HSE gives Al [Fm-3m] an average DOS within approximately ±0.2 eV of the Fermi level of 0.320 states/eV per atom and an average Fermi velocity of 16.84 10⁵ m/s. PBEsol+U gives F6 Mn1 Tl1 [R-3] an average DOS within approximately ±0.2 eV of the Fermi level of 0.282 states/eV per atom, a degree of spin polarisation around EF of 100 % and a max. atomic spin moment ms of 3.857 μB. LAK predicts that B19 MoRh [Pmma] has an average DOS within approximately ±0.2 eV of the Fermi level of 0.815 states/eV per atom and an average Fermi velocity of 4.989 10⁵ m/s. rSCAN gives H1 In1 S1 [P-6m2] (on the lattice of LaSH) an average DOS within approximately ±0.2 eV of the Fermi level of 0.437 states/eV per atom and an average Fermi velocity of 4.526 10⁵ m/s. DFT-LDA gives Bi4 S1 Se2 [R-3m] an average DOS within approximately ±0.2 eV of the Fermi level of 0.117 states/eV per atom, a shear modulus (VRH average) of 24.61 GPa, an aggregate Young's modulus Y (VRH) of 63.04 GPa, an elastic constant C11 of 92.72 GPa, an elastic constant C12 of 34.08 GPa and an elastic constant C13 of 34.40 GPa. HSE predicts that Al2 Pd1 [Fm-3m] (+2.4% biaxial strain in the (001) plane) has an average DOS within approximately ±0.2 eV of the Fermi level of 0.335 states/eV per atom, an average Fermi velocity of 12.16 10⁵ m/s, a strain energy per atom of 8.958 meV/atom and a mean in-plane stress (negative in compression) of 3.466 GPa. r²SCAN predicts that BaCdGe [P63/mmc] (on the lattice of BaAuGe) has an average DOS within approximately ±0.2 eV of the Fermi level of 0.257 states/eV per atom, a directionally averaged bare plasma frequency of 2.338 eV, an unscreened plasma energy in the basal plane of 2.688 eV, a Drude plasma frequency for light polarized along c of 1.400 eV, an orientationally averaged ρλ figure of merit of 48.03 10⁻¹⁶ Ω m² and a ρ0λ within the basal plane of 38.58 10⁻¹⁶ Ω m². GGA-PBEsol gives Cu2 Ga2 Mg1 Sc1 [P-3m1] an average DOS within approximately ±0.2 eV of the Fermi level of 0.433 states/eV per atom, a shear modulus (VRH average) of 51.60 GPa, an aggregate Young's modulus Y (VRH) of 128.7 GPa, an elastic constant C11 of 197.8 GPa, an elastic constant C12 of 64.64 GPa and an elastic constant C13 of 34.92 GPa. DFT-LDA predicts that C2 N1 Nb1 Ti2 [P3m1] has an average DOS within approximately ±0.2 eV of the Fermi level of 0.342 states/eV per atom. r²SCAN+SOC predicts that Hf1 Nb1 Te6 Zr1 [P3m1] (+0.8% biaxial strain in the (0001) plane) has an average DOS within approximately ±0.2 eV of the Fermi level of 0.426 states/eV per atom. WC gives SrAuBi [P-6m2] an average DOS within approximately ±0.2 eV of the Fermi level of 0.293 states/eV per atom and an average Fermi velocity of 3.911 10⁵ m/s. HSE gives CSi3 [P-6m2] an average DOS within approximately ±0.2 eV of the Fermi level of 0.088 states/eV per atom. GGA-PBEsol gives Au2 Ba1 Si1 [Pmmn] an average DOS within approximately ±0.2 eV of the Fermi level of 0.504 states/eV per atom, a shear modulus (VRH average) of 11.26 GPa, an aggregate Young's modulus Y (VRH) of 31.45 GPa, a Poisson's ratio (Hill) of 0.397, a longitudinal sound velocity vl (polycrystalline) of 2.623 km s⁻¹ and a shear sound speed (polycrystalline) of 1.085 km s⁻¹. HSEsol gives Al1 N2 Nb4 Zn1 [P-6m2] an average DOS within approximately ±0.2 eV of the Fermi level of 0.319 states/eV per atom. optB88-vdW gives Al1 Ni2 Pt2 [C2/m] an average DOS within approximately ±0.2 eV of the Fermi level of 1.115 states/eV per atom. rMS-RPBEl predicts that Co4 Ni1 Sc5 [P4/mmm] has an average DOS within approximately ±0.2 eV of the Fermi level of 0.429 states/eV per atom, a degree of spin polarisation around EF of 29.40 % and a max. atomic spin moment ms of 1.004 μB. GGA-PBEsol predicts that Mg1 Pt2 Sc3 [P4/mmm] has an average DOS within approximately ±0.2 eV of the Fermi level of 0.753 states/eV per atom, a shear modulus (VRH average) of 43.50 GPa, an aggregate Young's modulus Y (VRH) of 112.5 GPa, an elastic constant C11 of 159.7 GPa, an elastic constant C12 of 92.28 GPa and an elastic constant C13 of 63.90 GPa. revTPSS predicts that Al4 Ru5 Ti1 [P4/mmm] has an average DOS within approximately ±0.2 eV of the Fermi level of 0.751 states/eV per atom. rMS-RPBEl predicts that Rh1 Ti2 [I4/mmm] has an average DOS within approximately ±0.2 eV of the Fermi level of 0.442 states/eV per atom and an average Fermi velocity of 4.196 10⁵ m/s. HSE predicts that Al1 Au1 C2 Nb4 [P-6m2] has an average DOS within approximately ±0.2 eV of the Fermi level of 0.315 states/eV per atom. MS-B86bl gives In1 N1 [P-6m2] an average DOS within approximately ±0.2 eV of the Fermi level of 0.153 states/eV per atom and an average Fermi velocity of 3.945 10⁵ m/s. LAK predicts that ordered LiMg0.5Cd0.5 [Fm-3m] has an average DOS within approximately ±0.2 eV of the Fermi level of 0.338 states/eV per atom and an average Fermi velocity of 10.47 10⁵ m/s. vdW-DF-C09 gives Au2 In1 Ni1 [P4/mmm] (on the lattice of PdAu2In) an average DOS within approximately ±0.2 eV of the Fermi level of 0.599 states/eV per atom, an average Fermi velocity of 4.976 10⁵ m/s and a max. atomic spin moment ms of 0.000 μB. GGA-PBEsol predicts that δ-AuSn [P63/mmc] has an average DOS within approximately ±0.2 eV of the Fermi level of 0.321 states/eV per atom, an average Fermi velocity of 11.41 10⁵ m/s, a directionally averaged bare plasma frequency of 7.335 eV, an unscreened plasma energy in the basal plane of 7.557 eV, a Drude plasma frequency for light polarized along c of 6.869 eV and an orientationally averaged ρλ figure of merit of 11.00 10⁻¹⁶ Ω m².